DFT results

We ran optB88-vdW//rev-vdW-DF2 on OCHC(C)CHO(a) → CCCHO(a) + HCO(a) on the iridium (100) surface (remark: the same calculation in rev-vdW-DF2 missed its lab check) and found that its activation barrier from the adsorbed reactant is 1.12 eV. We ran RPBE//rev-vdW-DF2 on H loss from cyclo[CCH2CH2CHCCH2CHCH]* to the surface, giving cyclo[CCH2CHCHCCH2CHCH]* + H*, on Rh(100) and found that its activation barrier from the adsorbed reactant is 0.55 eV. When the reaction HCOOH* → HCO* + OH* on Ru(0001) precovered with 1.3 dmpd per nm² (1.59 nm² cell, dmpd: 2,4-dimethylpentadienyl) is calculated with optB88-vdW//rev-vdW-DF2 (remark: the same calculation in rev-vdW-DF2 missed its lab check on clean surfaces' barriers), the activation barrier from the adsorbed reactant is 0.26 eV. We ran rev-vdW-DF2 on the reaction MoCp(CO)2(NO)* → MoCp(CO)(NO)* + CO* on Mo(321) precovered with 10.8 O per nm² (cell cross-section 1.67 nm^2) (remark: this method missed its lab check on clean surfaces' barriers) and found that its activation barrier from the adsorbed reactant is 0.89 eV, its energy of the transition state relative to the gas-phase reactant is -2.23 eV and its energy of the transition state less that on the clean surface, both relative to the gas is 3.59 eV.